Simulation summary

Pd<sub>2</sub>Sc<sub>3</sub>Zn<sub>7</sub> in C2/m, neutral scandium-on-zinc antisite defect (Sc<sub>Zn</sub>) (site 2 of 3), periodic cell with 36 atoms; DFT (r2SCAN); average nearest-neighbor outward relaxation at the defect site: 0.081 Å; largest displacement of a host atom: 0.151 Å